| Formula | Space group | Case | Functional | Remark | Result |
|---|---|---|---|---|---|
| otherwise H-covered Si(001)-(2×1) with SB steps (rebonded) | - | reaction Ge2H6(g) → Ge2H5* + H* (dissociative adsorption) at two neighbouring rebonded atoms at a step's foot (bare Si and bare Si), A = 4.73 nm² per surface cell | transition-state theory on RPBE//r2SCAN+rVV10 | r2SCAN+rVV10 missed its lab check on barriers; the saddle may be that of another motion | log10 of the rate of crossing the barrier in s⁻¹ (from the gas at 1 Torr, per free site, 400 °C) 1.1; log10 of the rate of crossing the barrier in s⁻¹ (from the gas at 1 Torr, per free site, 600 °C) 1.2; log10 of the rate of crossing the barrier in s⁻¹ (from the gas at 1 Torr, per free site, 800 °C) 1.3; log10 of the rate of crossing the barrier in s⁻¹ (from the gas at 1 Torr, per free site, 1000 °C) 1.4 |
| periclase (magnesia) | - | Zr-for-Mg substitution (Zr_Mg), +2 charge state, excluding phonon scattering by free carriers | HSE06 (partly with r2SCAN force constants) + T-matrix and Boltzmann transport | the same calculation in r2SCAN missed its lab check on dopants that give free carriers; the defect's scattering is probably a little low | threshold defect concentration (lowering the lattice thermal conductivity at 300 K by 10%) 2.4e+19 cm⁻³; threshold defect concentration (lowering the lattice thermal conductivity at 300 K by 50%) 3.9e+20 cm⁻³ |
| sinoite (disilicon dinitride oxide) | - | interstitial P atom (P_i), at the energy minimum of the migration path | hybrid DFT (HSE06) | not checked against measurements | lowest principal value of the elastic dipole (positive if it expands the crystal) (charge -1, Fermi level at the valence band top) 3.7 eV; middle principal value of the elastic dipole (positive if it expands the crystal) (charge -1, Fermi level at the valence band top) 9.2 eV; highest principal value of the elastic dipole (positive if it expands the crystal) (charge -1, Fermi level at the valence band top) 20.7 eV |
| IGZO | P2/m | Si–vacancy defect pair (Si_Ga–V_O), Ga and Zn ordered in rows, charge +1, C1 but nearly Cs symmetry, local vibrational mode: the 3rd highest of 4 | DFT (r2SCAN) | - | share of the mode's kinetic energy (on the defect's Si) 0.43; share of the mode's kinetic energy (on an O 1.65 Å from the defect's Si, the higher in share of 2 such) 0.27; share of the mode's kinetic energy (on an O 1.65 Å from the defect's Si, the lower in share of 2 such) 0.26 |
| the gas-phase dissociation Ge(NHMe)(NEtMe)⁻ → Ge(NHMe) + NEtMe⁻ | - | - | ωB97M-V//ωB97X-D3(BJ) | not checked against measurements; the ion is at best metastable | dissociation energy at 0 K 2.23 eV |
| zinc-blende boron nitride | - | Cu at the B position | r2SCAN with HSE06 band edges | this method missed its lab check | highest stable charge 1 e; lowest stable charge -2 e |
| bixbyite indium(III) oxide | - | interstitial H atom (H_i), 1E20 defects/cc, defect charge +1, free-carrier scattering off | PBEsol (partly with r2SCAN force constants) + T-matrix and Boltzmann transport | the same calculation in r2SCAN missed its lab check on dopants that give free carriers; the defect's scattering is probably a little low | lattice thermal conductivity at 300 K (with only the defect's force-constant change, as if it had no mass) 12.1 W/(m K) |
| splitting of surface-bound NH3 into surface-bound NH2 and H on the ruthenium (0001) surface already carrying 1.9 ethylcyclopentadienyl ligands per square nanometer | - | in-plane cell area 1.59 nm² | RPBE//rev-vdW-DF2 | - | activation barrier from the adsorbed reactant 1.21 eV; reverse activation barrier from the separately adsorbed products 1.37 eV; energy of the transition state relative to the gas-phase reactant 1.05 eV |
| clean platinum (111) surface | - | reaction [C5H14NSi]* + HfCl4 → Cl* + [C5H14NSi]HfCl3* at a full inhibitor layer of (dimethylamino)trimethylsilane (bound by SiMe3(NMe2) → SiC5H14N* + ½ H2; 1.8 per nm²), A = 1.67 nm², P = 10 Pa | transition-state theory on r2SCAN+rVV10 | not checked against measurements; from a constrained structure, not a true saddle; the product can fall back, so it assumes a further step that takes 1 s; the top may be a constrained point on the way into the layer; with estimated vibrations | log10 of the net rate per site in s⁻¹, ignoring competing reactions (150 °C) 0.1; log10 of the net rate per site in s⁻¹, ignoring competing reactions (250 °C) -2.2; log10 of the net rate per site in s⁻¹, ignoring competing reactions (350 °C) -3.8 |
| BaPb | Cmcm | after r2SCAN structural relaxation, unit cell with c < a < b | DFT-PBEsol | - | ballistic conductance per area (across the (001) plane) 0.191 ×10¹⁵ S/m²; ballistic conductance per area (across the (100) plane) 0.150 ×10¹⁵ S/m²; ballistic conductance per area (across the (010) plane) 0.0781 ×10¹⁵ S/m²; ballistic conductance per area (across the (110) plane) 0.146 ×10¹⁵ S/m²; ballistic conductance per area (across the (101) plane) 0.183 ×10¹⁵ S/m²; ballistic conductance per area (across the (011) plane) 0.182 ×10¹⁵ S/m² |
| B3 (zinc blende) GaN containing 6.25 at.% substitutional Mg (cation-site basis) and 2.08% compensating V_N (N-site basis) | - | zero stress, one Ga45Mg3N47 special quasirandom structure (SQS) | DFT (LDA) | not checked against measurements | lattice constant a 4.477 Å |
| clean (111) surface of palladium | - | etch step CH3Cl(g) → CH3 (on 1 Pd) + Cl (on 3 Pd) (CH3Cl breaking its C-Cl bond), surface area of 1.05 nm² per cell | rev-vdW-DF2//r2SCAN+rVV10 | not checked against measurements; its electronic state is in doubt | activation barrier (from the adsorbed state) 0.90 eV; transition-state energy (relative to the separated reactants) 0.39 eV; reverse barrier 1.66 eV; overall barrier (largest rise from any state to a later one) 0.90 eV |
| Si-doped polar orthorhombic (Pca2_1) HfO2 with Si on 3.12% of the cation sites and uncompensated vacancies on 1.56% of the O sites | - | cell and ions relaxed to zero stress, single Hf31SiO63 SQS cell, single-domain state, 1 along the long axis, 3 along P measured from the fluorite phase | DFT-PBEsol | not checked against measurements | piezoelectric constant e33 -1.47 C/m²; piezoelectric constant e31 -1.48 C/m²; piezoelectric constant e32 -1.24 C/m²; piezoelectric constant e15 -0.26 C/m²; piezoelectric constant e24 0.78 C/m² |
| nickel monoaluminide | Pm-3m | free-standing (110) slab, 1.82 nm thick,, slab of 9 atomic layers, ordered H adlayer (8.6 atoms/nm²) on the top surface, 300 K, transport along [001] | DFT (r2SCAN) | not checked against measurements | ballistic conductance per width (Fermi level shifted by -0.2 eV) 20.1 G₀/nm; ballistic conductance per width (Fermi level shifted by -0.1 eV) 19.1 G₀/nm; ballistic conductance per width (Fermi level shifted by +0.1 eV) 18.6 G₀/nm; ballistic conductance per width (Fermi level shifted by +0.2 eV) 18.5 G₀/nm |
| monoclinic hafnia | - | interstitial N atom (N_i), charge +3, atom: Hf with 7 O at 1.99 to 2.30 Å and 1 N at 2.67 Å, 2.7 Å from the defect | PBEsol ΔSCF on r2SCAN geometries | such values missed their lab check, which had only other elements; the frozen core may make Hf's shifts 10 to 20% too large | core-level Hf 4f binding-energy shift (relative to the perfect crystal) 0.95 eV |
| isolated neutral Ca–Tl diatomic system | - | pair energy minus the sum of the isolated-atom energies, lowest state found | scalar-relativistic PBE0 | not checked against measurements; lacks spin-orbit coupling, which matters here | interaction energy (2.8 Å apart) -0.275 eV |
| amorphous mixed oxide of indium, gallium and zinc in the atomic proportions 2:1:2 | - | O atom (bonded to 2 In and 1 Ga; 2.79 Å from the defect) at an O vacancy (charge +2; the missing O was bonded to 1 In and 3 Zn; nearest metals Zn at 1.8 Å, Zn at 2.7 Å, In at 3.1 Å, Zn at 3.5 Å and Ga at 3.6 Å) | DFT (r2SCAN) | not checked against measurements; a learned potential made the glass; includes a lasting rearrangement of the glass; without the cell's charged background, about 0.2 eV higher per unit of positive charge; with the core hole its sign may differ | initial-state O 1s binding-energy shift (relative to its element's mean in the defect-free film) -0.04 eV; initial-state O 1s binding-energy shift (relative to the same atom without the defect) -0.16 eV |
| AlMe2Cl adsorbed on amorphous SiO2 with 4.1 F per nm² | - | coverage 0.69 per nm², reacted: split into AlCH3Cl (on O) and CH3 (on Si), 1 Al-C bond opened | rev-vdW-DF2//r2SCAN+rVV10 | not checked against measurements; one small patch, and a learned potential made the glass; counts from the monomer, though the vapour can be largely dimers; the surface is metastable, as it has a lower form; other products may be lower | reactive adsorption energy from the gas (negative if exothermic) -1.89 eV |
| amorphous Al2O3 surface with an OH density of 7.2 nm⁻² | - | ethanol adsorbed, A = 1.11 nm² per cell | ωB97M-V//r2SCAN+rVV10 | not checked against measurements; one patch of a glass that a learned potential made; the slab has a lower form | molecular adsorption energy (negative if bound) -1.19 eV |
| the reaction CO* → C* + O* on Rh(111) | - | - | optB88-vdW//rev-vdW-DF2 | the same calculation in rev-vdW-DF2 missed its lab check | activation barrier from the adsorbed reactant 2.84 eV; energy of the transition state relative to the gas-phase reactant 0.83 eV |
| Si3H8 adsorbed on a NiSi(111) surface terminated by nickel and silicon and already carrying 1.9 cyclopentadienyl ligands per square nanometer | - | in-plane cell area 1.54 nm² | RPBE//rev-vdW-DF2 | the same calculation in rev-vdW-DF2 missed its lab check on clean surfaces; an adsorbed state may be short-lived; the clean surface's cell may differ in width | change in adsorption energy from the clean surface (positive if weaker) 0.10 eV |
| gaseous HfF(NMe2)3 | - | name: tris(dimethylamido)fluorohafnium | ωB97M-V without VV10//ωB97X-D3(BJ) | not checked against measurements | mean static electronic polarizability 21.7 Å³ |
| wurtzite GaN with substitutional Be on 6.25% of cations, charge-compensated by N vacancies on 2.08% of the N sublattice | - | no applied stress, one quasirandom Ga45Be3N47 supercell, single-domain homogeneous reversal by way of the h-BN-type structure | r2SCAN+rVV10 | this method missed its lab check; real films switch at far lower fields | intrinsic coercive field from the path's steepest slope (forward) 41.3 MV/cm; intrinsic coercive field from the path's steepest slope (backward) 40.2 MV/cm |
| gaseous SiH(OMe)2⁺ | - | singlet, cation of: hydridodimethoxosilicon | ωB97X-D3(BJ) | - | Hirshfeld charge on the Si atom 0.83 e; Hirshfeld charge on the lone H on the central Si 0.03 e; Hirshfeld charge on each methoxo ligand 0.07 e |
| MoO2Cl2 on a (2×1)-O overlayer at threefold hollows on W(110), θ_O = 1/2 ML | - | associative (non-dissociative) adsorption at 0.88 nm⁻² | rev-vdW-DF2 | partly dissociated, with a bond stretched by over 18%; at best metastable, as a reacted form is lower in r2SCAN+rVV10 | shortest bond from adsorbate Mo to surface W 2.67 Å |
| CHCHCHCHCH adsorbate on Mo(110) | - | - | rev-vdW-DF2 | - | net Bader charge on the adsorbate -1.56 e; work function change on adsorption (one adsorbate per 1.12 nm²) -0.51 eV; highest harmonic wavenumber of the adsorbate 3059 cm-1 |
| perovskite BaTiO3 with 7 Zr for Ti in 8 formula units | - | one quasi-random cell, stress-free, space group P1 | r2SCAN+rVV10 | not checked against measurements; its symmetry isn't settled | share of O in the valence band edge 0.99; share of Ti in the conduction band edge 0.64; share of Zr in the conduction band edge 0.28; share of O in the conduction band edge 0.06 |
| reaction cyclo[CH(SiCl2)CHCHCHCH]* → cyclo[CH(SiCl)CHCHCHCH]* + Cl* on Si-terminated ZrSi2(021) (axes c < a < b) | - | - | harmonic transition-state theory on r2SCAN+rVV10//rev-vdW-DF2 | the same calculation in rev-vdW-DF2 missed its lab check on barriers | log10 of the forward rate constant in s⁻¹ (200 °C) 3.3; log10 of the forward rate constant in s⁻¹ (300 °C) 5.2; log10 of the forward rate constant in s⁻¹ (400 °C) 6.5; log10 of the backward rate constant in s⁻¹ (300 °C, per site at unit coverages) -0.1 |
| 4H-silicon carbide | - | vacancy–O defect pair (V_Si–O_i), 4H polytype, charge +1, spin 1/2, on the hexagonal site of Si, about Cs symmetry, nucleus: C with 3 Si at 1.84 Å, with the most spin | r2SCAN on HSE06 geometries | a lower, rearranged state exists; in a test radical the isotropic part was over 25% off the all-electron value | isotropic ¹³C hyperfine coupling a 146 MHz; axial ¹³C hyperfine coupling b (A∥ = a + 2b) 63.6 MHz |
| monoclinic gallium(III) oxide | - | Au-for-Ga substitution (Au_Ga), lowest-energy structure taken separately for each charge | DD-r2SCAN | not checked against measurements | lowest principal value of the elastic dipole (positive if it expands the crystal) (charge +2, Fermi level at the valence band top) 2.7 eV; middle principal value of the elastic dipole (positive if it expands the crystal) (charge +2, Fermi level at the valence band top) 6.2 eV; highest principal value of the elastic dipole (positive if it expands the crystal) (charge +2, Fermi level at the valence band top) 7.3 eV |
| B in place of one Si atom 3.5 Å below the Ni-terminated δ-Ni2Si(100) surface | - | axes b < a < c | RPBE on rescaled rev-vdW-DF2 geometries | the same calculation in rev-vdW-DF2 missed its lab check on pure metals; the clean slab may be magnetic | substitution energy (B taken from gaseous BH3 minus 3/2 H2, Si returned to solid Si) 0.43 eV |
| zirconium | P63/mmc | Ag dissolved | optB86b-vdW on r2SCAN geometries | the same calculation in r2SCAN missed its lab check | equilibrium activation energy of diffusion as an interstitial, from its most stable site 2.53 eV |